| Crystal | Space group | Case | Theory | Remark | Result |
|---|---|---|---|---|---|
| SnGeTe2 | R3m | - | r2SCAN | - | D_calc 6.08 g/cm³; ΔE vs. competing phases 30 meV/atom; cohesive energy 3.06 eV per atom |
| LiZr2RhIrCuSn2 | R3m | - | r2SCAN+rVV10 | - | mean atomic volume 16.7 Å^3/atom |
| Y3AlPo6 | Cmc21 | - | r2SCAN | - | formation energy -1.04 eV per atom |
| B22P3Se4 | P-3m1 | - | HSE06 | - | calculated smallest valence-to-conduction band separation at the same k-point 3.57 eV |
| Mg2PtCu | Fm-3m | - | r2SCAN+rVV10 | - | shear modulus 38 GPa; Young's modulus of elasticity 101 GPa |
| Sc3Zr4Tc16Zn | P3m1 | spin-orbit: if heavy | isotropic Eliashberg theory in r2SCAN | - | isotropic Eliashberg Tc (r2SCAN, SOC-corrected where applicable) 17.2 K |
| GaBi3 | R-3m | - | r2SCAN+rVV10 | - | mean atomic volume 29.5 Å^3/atom |
| Bi2Hg2TaO4F4 | P21/c | - | r2SCAN+rVV10 | - | mean atomic volume 15.0 Å^3/atom |
| Zr2CoAs2 | P63/mmc | - | PBEsol | the magnetic order is undecided | maximum atomic magnetic moment μ_max 0.47 Bohr magnetons; μ0M 0.07 T; abs((N_↑ − N_↓)/(N_↑ + N_↓)) at EF 29 %; energy by which FM order is favored over the best competing order 1 meV per magnetic atom |
| YSiS3 | R-3 | - | r2SCAN with independent particles and HSE06's gap, where absorption reaches 1 per μm | by direct transitions alone, 0.07 eV above the indirect gap | photon energy at which the absorption coefficient reaches 1 μm⁻¹ 2.34 eV |
| Mg2AlSbN4 | I-4 | - | r2SCAN | - | mean atomic volume 12.6 Å^3/atom |
| Cd3Te2S | Cc | - | HSE06 with spin-orbit coupling where it matters, at 300 K | - | density of states effective mass of holes calculated with the HSE06 hybrid functional 0.55 m0; electron density-of-states effective mass (HSE06) 0.12 m0 |